Task: estimate the LC-ωPBE-D3(BJ)/SMD//B3LYP-D4 result for the solution-phase reaction SiF$_3$(N(SiH$_3$)$_2$) + CH$_3$COOH = SiF$_3$(OC(O)(CH$_3$)) + SiH$_3$(NHSiH$_3$) (as written, in water) (1 M in pure H2O, no dissociation, no explicit solvent waters) (remark: checked against only a few measurements).
Answer: Gibbs energy of reaction at 25 °C 8.2 kJ/mol